Calculations on the decomposition of surface-bound CH3OH to surface-bound CH3O and hydrogen adatom on Ni(111) with rev-vdW-DF2 (remark: not checked against measurements) yield a reaction energy with each species adsorbed separately of -0.59 eV.
With RPBE//rev-vdW-DF2, we obtain for the reaction Ni(cyclo[C(CHCH3)CHCHCHCH])(EtCp)* → Ni(EtCp)* + cyclo[C(CHCH3)CHCHCHCH]* on Al/Ni-terminated NiAl(110) (remark: this method puts whole depositions too far uphill) a reaction energy with each species adsorbed separately of -1.33 eV.
Calculations on *CH3CH2CH2CH3 → *CH3CH2CH2CH2 + *H on NbSi2(10-12) (Si-terminated) with rev-vdW-DF2 (remark: not checked against measurements) yield a reaction energy with each species adsorbed separately of -0.35 eV.
Calculations on the reaction [C6H5N]H* + HfCl4 → [C6H5N]HfCl3* + HCl at a full inhibitor layer of aniline (bound by aniline → C6H6N* + ½ H2; 2.0 per nm²) on clean Co(0001) surface (1.47 nm² supercell) with rev-vdW-DF2//r2SCAN+rVV10 (remark: not checked against measurements; the separated products may be too high) yield an energy of the separated products relative to the separated reactants of -0.56 eV.
With rev-vdW-DF2, we obtain for the decomposition of surface-bound WOCl to surface-bound WO and chlorine adatom on W(110) (remark: this method puts whole depositions too far uphill) a reaction energy with each species adsorbed separately of 0.57 eV.
With r2SCAN+rVV10//rev-vdW-DF2, we obtain for the decomposition of surface-bound CH3CHCH2 to surface-bound CH3CHCH and hydrogen adatom on Cu(111) (remark: not checked against measurements) a reaction energy with each species adsorbed separately of 0.39 eV.
With r2SCAN+rVV10//rev-vdW-DF2, we obtain for the CH3OH* fragmentation step giving CH3* + OH* on an Mo(110) slab (remark: not checked against measurements) a reaction energy with each species adsorbed separately of -2.18 eV.
With ωB97M-V//r2SCAN+rVV10, we obtain for the etch step *GaF2 + *N + HF(g) + H2O(g) → *GaF2-F + *N-H + H2O(g) (HF splitting its H-F bond over GaF2 and N, with H2O as the proton's relay) on GaN(0001), with three F for every four top Ga atoms (1.05 nm² cell) (remark: not checked against measurements; other bonds change too; the polar slab has an unscreened field) a net reaction energy including product desorption, relative to the separated reactants of -0.83 eV.
Calculations on the reaction RhO(Cp)* → Rh(Cp)* + O* on Rh(211) with optB88-vdW//rev-vdW-DF2 (remark: this method puts whole depositions too far uphill; a bond is so stretched that an adsorbate may be little more than its pieces) yield a reaction energy with each species adsorbed separately of -0.06 eV.
Calculations on the reaction Hf(N(CH3)2)3(NH2)* → Hf(N(CH3)2)3* + NH2* on Hf/N-terminated HfN(100) with r2SCAN+rVV10//rev-vdW-DF2 (remark: this method puts whole depositions too far uphill; the program warned about an electronic state) yield a reaction energy with each species adsorbed separately of 0.83 eV.
Calculations on the reaction CH4* → CH3* + H* on Ni/Si-terminated NiSi(010) (axes b < a < c) with optB88-vdW//rev-vdW-DF2 (remark: not checked against measurements) yield a reaction energy with each species adsorbed separately of -0.53 eV.
Calculations on the reaction HfCp(NMe2)3 → Hf(NMe2)3* + C5H5* (HfCp(NMe2)3 = (cyclopentadienyl)tris(dimethylamido)hafnium) on bare C54-TiSi2(001) (1.57 nm² cell) with optB88-vdW//r2SCAN+rVV10 (remark: not checked against measurements; other bonds change too; the slab has a lower form) yield a reaction energy before product desorption, relative to the separated reactants of -2.32 eV.